1. one additional N atom incorporated in an amorphous Mo₂C matrix, zero-point energy omitted, average of the model structures: RPBE on rescaled r²SCAN geometries (remark: not checked against measurements; a saddle's energy may be too low, if the glass itself settled; a cell of the glass isn't fully settled; the settled glass's own saddles weren't calculated, which makes the barrier unsure; for H in metallic glasses such barriers are mostly above the measured ones; a learned potential made the glass) activation energy of permeation (per atom, from N2 gas) 1.59 eV
2. interstitial Cd in p-OSG (SiCOH), CH3/Si = 2/3, in the 0 charge state, mean over the most stable site of each cell: r2SCAN meta-GGA (remark: not checked against measurements; the glass is a bond-switching model) solution energy (against bulk Cd) 0.96 eV, solution energy (against a free Cd atom) -0.11 eV
3. amorphous InGaO_x (In/Ga = 3/1), In atom (bonded to 5 O; 3.79 Å from the defect) at interstitial H (charge +1; as a hydroxyl; nearest metals Ga at 2.4 Å, In at 2.6 Å, In at 2.7 Å, In at 2.9 Å and In at 3.1 Å): LAK on r²SCAN geometries (remark: such values missed their lab check, which had only other elements; a learned potential made the glass) quadrupole coupling C_Q of ¹¹⁵In -121 MHz
4. amorphous SiO2 with 4.1 F per nm², etch step (*O)SiF3 + COF2(g) → *OCOF + SiF4(g) (COF2 breaking the last Si-O back bond; once the site has reacted with 2 HF), at the Si that starts bonded to F at 1.56, F at 1.57, F at 1.57 and O at 1.60 Å, whose 1.60 Å bond breaks, 1.45 nm² cell: HSE06-D3(BJ)//r²SCAN+rVV10 (remark: one edge is a state of the slab's back; one patch of a glass that a learned potential made; one site of one small amorphous model; the surface is metastable, as it has a lower form) calculated gap of the thin slab with its surface states (before the step) 7.71 eV, highest occupied level of the slab (before the step, relative to vacuum) -9.67 eV, lowest unoccupied level of the slab (before the step, relative to vacuum) -1.96 eV, calculated gap of the thin slab with its surface states (at the transition state) 7.66 eV, calculated gap of the thin slab with its surface states (after the step, with any gaseous product gone) 7.53 eV, highest occupied level of the slab (after the step, with any gaseous product gone, relative to vacuum) -9.67 eV
5. amorphous In-Ga-Zn oxide (In:Ga:Zn = 2:3:1), O atom (neighbours Zn at 2.06 Å (which has 5 O), In at 2.14 Å (5 O), In at 2.17 Å (6 O), In at 2.30 Å (6 O)), defect-free, quenched sample 8, 1 eV broadening, energy scale calibrated to ZnO's measured peak: r²SCAN with a full core hole (remark: not checked against measurements; a learned potential made the glass) peak cross-section of the O K-edge absorption (1st of 3 peaks) 1.23 Mb, peak cross-section of the O K-edge absorption (2nd of 3 peaks) 0.69 Mb, peak cross-section of the O K-edge absorption (3rd of 3 peaks) 0.37 Mb
6. aminated monoclinic HfO₂(001) with 3.8 bridging NH₂ and 3.8 bridging OH per nm², band of the bend of OH bonded to two Hf and Mo (the lower in wavenumber of 2 such; 2 modes per cell) at the reacting site after the step N-H* + MoO2Cl2 → N-MoO2Cl* + HCl, cell covering 1.1 square nanometres: r²SCAN+rVV10 (remark: not checked against measurements; the product may have lower forms; less sure, as it couples to atoms that were held) infrared intensity (per cell, field normal to the surface) 22 km/mol
7. reaction Al(CH3)(Cp)* → Al(CH3)* + (Cp)* on Al/Rh-terminated RhAl(110): harmonic transition-state theory on rev-vdW-DF2 (remark: this method missed its lab check on barriers; an adsorbate's ring lies on the surface, and has nearly left its metal) log10 of the forward rate constant in s⁻¹ (200 °C) 10.5, log10 of the forward rate constant in s⁻¹ (300 °C) 11.0, log10 of the forward rate constant in s⁻¹ (400 °C) 11.4
8. N monomer on Re(0001): transition-state theory on r²SCAN+rVV10 (remark: this method missed its lab check on barriers) rate per path of hopping in the easiest direction (25 °C) 1500 s⁻¹, rate per path of hopping in the easiest direction (100 °C) 140000 s⁻¹, rate per path of hopping in the easiest direction (250 °C) 2.5e+07 s⁻¹, rate per path of hopping in the easiest direction (400 °C) 4.5e+08 s⁻¹